Calculated properties

PBEsol on HSE06 geometries run on GaAs, Ag-on-Ga substitution (Ag_Ga), charge -1, spin 1/2, about C1 symmetry, nucleus: Ag with 4 As at 2.51 to 2.55 Å, part of the defect, 2.55 Å from the atom with the most spin (remark: transition-metal guests' couplings missed their lab check; sensitive to the k-mesh; the orbital term is left out, and may be large) finished: isotropic ¹⁰⁷Ag hyperfine coupling a = 7.93 MHz, axial ¹⁰⁷Ag hyperfine coupling b (A∥ = a + 2b) = -8.21 MHz